Simulation summary

formula; symmetry; system; functional; remark; result
monoclinic (P21/c) HfO2 with Nd on 6.25% of the cation sites and compensating vacancies on 1.56% of the O sites; -; clamped to the polar phase's (111) plane at +2% biaxial strain, in its own lowest orientation, one quasi-random Hf30Nd2O63 cell; r²SCAN+rVV10; -; "density ρ 10.237 g/cm^3; effective polar vibrational mode frequency 328 cm^-1"
gas-phase electron-impact dissociative ionization GeH2Cl2 + e⁻ → H⁺ + GeHCl2 + 2e⁻; -; -; CCSD(T)//ωB97X-D3(BJ); not checked against measurements; thermochemical reaction threshold ΔE(0 K) 17.08 eV
α-Al2O3; R-3c; C on Al's site next to C on Al's site, charge -4, C1 symmetry, local vibrational mode: the highest of 5, shared by the defect's C and C; r2SCAN; its lab check passed, but had no case like this; "harm. freq. 1847 cm^-1; harmonic frequency with both ¹²C atoms of the defect replaced by ¹³C 1778 cm^-1; harmonic frequency ω with an O atom 1.31 Å away from the defect's C labeled as ¹⁸O instead of ¹⁶O 1844 cm^-1"
IrCp(CO)2 adsorbed on Al/Ir-terminated IrAl(110); -; -; detailed balance with unit sticking on RPBE//rev-vdW-DF2; the same calculation in rev-vdW-DF2 missed its lab check on binding energies; "base-10 logarithm of the desorption rate constant in s⁻¹ at 200 °C 6.2; base-10 logarithm of the desorption rate constant in s⁻¹ at 300 °C 8.4; base-10 logarithm of the desorption rate constant in s⁻¹ at 400 °C 9.9"
elementary step SiH2CH3* + * → CH3* + SiH2* on tetragonal WSi2(112) with Si termination; -; -; harmonic transition-state theory on rev-vdW-DF2; this method missed its lab check on barriers; "log₁₀ of the forward rate constant kf (s⁻¹) at 200 °C 2.8; log₁₀ of the forward rate constant kf (s⁻¹) at 300 °C 4.4; log₁₀ of the forward rate constant kf (s⁻¹) at 400 °C 5.4; log10 of the backward rate constant in site⁻¹ s⁻¹ at 300 °C and unit coverages 1.0"
α-quartz SiO2; P3221; Al on Si's site next to As on Si's site, charge 0, atom: As with 4 O at 1.64 to 1.70 Å, part of the defect; r²SCAN ΔSCF; such values missed their lab check; "As 3d core-level binding energy shift relative to substitutional As on the Si site in charge state +1 -1.25 eV; As 3d initial-state CLS vs. As_Si (q = +1) -1.29 eV; core-hole screening contribution to the As 3d binding-energy shift with respect to substitutional As_Si with charge +1 0.04 eV"
InGaZnO4 (amorphous, low density, 5.53 g/cm³); -; O atom (bonded to 2 In, 1 Ga and 1 Zn at 1.91 to 2.30 Å), defect-free, quenched sample 5; HSE06 on r²SCAN geometries; "such values missed their lab check; a learned potential made the glass"; ¹⁷O QCC (C_Q) 2.68 MHz
gas-phase reaction MoO2 → MoO + O; -; -; PBE0-D3(BJ); not checked against measurements; "BDE at 298 K 604.7 kJ mol⁻¹; entropy of reaction, ΔS_rxn (T = 298 K, P = 1 bar) 127 J/(mol K)"